Calculated properties

[ωB97X-D3(BJ)] gaseous W(CO)4(py)⁻, doublet, anion of: tetracarbonyl(pyridine)tungsten: largest C–W–N bond angle = 137 °